Computed values

Q: What does DFT-PBE give for GeSi5C6 [P3m1, trigonal]?
A: The elastic constant C33 is 510.8 GPa and the elastic constant C44 is 152.7 GPa.

Q: What does DFT-PBE give for L11 CuPt [R-3m]?
A: The volume is 14.0 Å³ per atom.

Task: estimate the DFT-PBE result for HfYC4 [Pmmm, orthorhombic] (+1% biaxial strain in the (001) plane).
Answer: calculated band gap 0.00 eV

Q: What does DFT-PBE give for CdHgTe2 [P3m1]?
A: The lattice constant a is 4.690 Å, the lattice constant c is 30.77 Å, the density is 6.439 g/cm³ and the mean distance to the nearest neighbour is 2.875 Å.

Task: estimate the GFN1-xTB (tight binding) result for Si3Ge2Sn [P3m1, trigonal] (+1% uniaxial strain along [1-100]).
Answer: volume 24.2 Å³ per atom

Q: What does DFT-PBEsol give for HfZrN2 [P4mm] (+1% biaxial strain in the (001) plane)?
A: The lattice constant a is 3.224 Å, the lattice constant c is 13.56 Å, the density is 10.52 g/cm³, the mean distance to the nearest neighbour is 2.247 Å, the shortest distance from Zr to its first shell of neighbours is 2.276 Å and the longest distance from Zr to its first shell of neighbours is 2.301 Å.

Task: estimate the WC result for Ti2ZrBa3O9 [P4/mmm, tetragonal] (-3.6% biaxial strain in the (001) plane).
Answer: hole mass (harmonic mean over directions) 1.186 m_e

Task: estimate the DFT (LDA) result for SnMgN2 [P3m1, trigonal].
Answer: formation energy -0.51 eV per atom

Q: What does PET-OMAD-S (machine-learned potential) give for SnTiCa2O6 [Pmm2, orthorhombic] (at 8 GPa)?
A: The volume is 11.8 Å³ per atom.

Q: What does DFT (LDA) give for InAg3Au [R3m, rhombohedral] (-1.5% biaxial strain in the (0001) plane)?
A: The density of states within about 0.2 eV of the Fermi level is 0.266 states/eV per atom.

Q: What does Stillinger-Weber (force field) give for Hg3Cd3S4Se2 [Cm, monoclinic] (-1.6% uniaxial strain along [100])?
A: The volume is 25.7 Å³ per atom.

Q: What does SevenNet-0+D3(BJ) (machine-learned potential) give for GaScO3 [C2/m, monoclinic] (remark: without LO-TO splitting)?
A: The highest zone-center phonon frequency is 704 cm⁻¹.

Task: estimate the DFT (r2SCAN) result for LaBaLiTeO6 [F-43m, cubic] (at 16 GPa).
Answer: lattice constant a 7.721 Å, density 7.312 g/cm³, mean distance to the nearest neighbour 2.067 Å, shortest distance from Ba to its first shell of neighbours 2.730 Å, longest distance from Ba to its first shell of neighbours 2.730 Å and change in volume -10.09 %

Q: What does DFT-PBE give for GeCTe4 [Cc]?
A: The hole mass (harmonic mean over directions) is 0.327 m_e.

Task: estimate the HSE06@PBE result for zincblende MgSe.
Answer: calculated smallest direct gap 3.555 eV
In experiments on it, the band gap is 4.05 eV (zinc blende, 300 K).

Q: What does revTPSS give for antiperovskite RhFe3N?
A: The volume is 11.0 Å³ per atom.